Simulation summary

N_O point defect close to the interface of amorphous HfO₂ on amorphous In₃GaZn₂O₈, interface 1, depth 2.6 Å into a-In₃GaZn₂O₈, CN(In) = 3, CN(Zn) = 1 by TASK (remark: one site in one model; a metastable level in HSE06; the glass itself may hold the carrier; includes a wider rearrangement of the stack; the same calculation in HSE06 missed its lab check) → thermodynamic transition level ε(+2/+1) relative to the valence band maximum of amorphous In₃GaZn₂O₈ 0.84 eV, thermodynamic transition level ε(+1/0) relative to the valence band maximum of amorphous In₃GaZn₂O₈ 0.26 eV